Simulation summary

Calculations on triclinic CuHg2NiF8 (space group P-1, triclinic) with r2SCAN+U yield a Vzz(Cu) of -17.1 ×10²¹ V/m², a Cu quadrupolar asymmetry parameter ηQ of 0.04, a magnitude of the Cu quadrupole coupling constant of 91.2 MHz, a highest pure quadrupole resonance frequency of copper of 45.6 MHz, a Vzz(Ni) of -4.31 ×10²¹ V/m² and a Ni quadrupolar asymmetry parameter ηQ of 0.93.
Calculations on SrCaAg10 (space group Pmmm) with r²SCAN yield a V/N of 21.2 Å^3/atom.
With r²SCAN, we obtain for hexagonal Ta2FeGa3 (space group P63/mmc, hexagonal) a stiffness coefficient c11 of 312 GPa, a stiffness coefficient c12 of 117 GPa, a stiffness coefficient c13 of 108 GPa, a stiffness coefficient c33 of 333 GPa and a stiffness coefficient c44 of 112 GPa.
Calculations on tetragonal LaRhCN (space group P4/nmm, tetragonal) with r²SCAN yield a V/N of 13.6 Å^3/atom.